Crystal & Case & Functional & 662 nm refractive index calculated with the HSE06 hybrid functional & HSE06 birefringence at 662 nm \\
\hline
2H-SnS2 & wavelength: 662 & HSE & 2.76 & 0.070 \\